First-principles data

According to HISS, a substitutional sulfur impurity at the oxygen site (4-fold site) in rhombohedral Ni3O8 in R-3 (site fraction 1/24) (remark: not the ground state) has a net magnetic moment of the simulation cell (spin only) of 12 Bohr magnetons and a largest on-site spin moment of 1.670 Bohr magnetons.